PBE0-D3(BJ) gives the gas-phase reaction ScCp2F → ScCp2 + F a d_reactant(Sc-F), leaving ligand of 1.870 Å, a total bond order to the leaving ligand (Wiberg-Mayer analysis) of 0.75, a relaxed force constant of the breaking bond of 296 N/m, a q_Bader(LG), reactant (LG = leaving group) of -0.76 e and a De (frozen fragment geometries) of 634 kJ mol⁻¹.
PBE0-D3(BJ) gives the gas-phase reaction ScFCl2 → ScCl2 + F a d_reactant(Sc-F), leaving ligand of 1.814 Å, a total bond order to the leaving ligand (Wiberg-Mayer analysis) of 0.85, a relaxed force constant of the breaking bond of 385 N/m, a q_Bader(LG), reactant (LG = leaving group) of -0.70 e and a De (frozen fragment geometries) of 642 kJ mol⁻¹.